crystal	symmetry	system	theory	cell volume per atom [Å3/atom]
orthorhombic KCo2Se3	Cmcm	-	r2SCANh	25.2
CaMg2(PO4)2	P-3	-	DFT-r2SCAN	13.4
trigonal Bi2In2Te5	P-3m1	-	vdW-DF-cx	31.9
orthorhombic VMn2PdP2	Pmc21	-	DFT-r2SCAN	13.7
orthorhombic ZnAlSbTe	Pmm2	-	r2SCAN+rVV10	28.7
orthorhombic LiCaPaF8	Pmmm	-	DFT-r2SCAN	13.8
orthorhombic MnFeSiO4	Pnma	-	r2SCAN+U	11.3
tetragonal Sc4Ag2O	I4/mmm	no spin	DFT-r2SCAN	18.8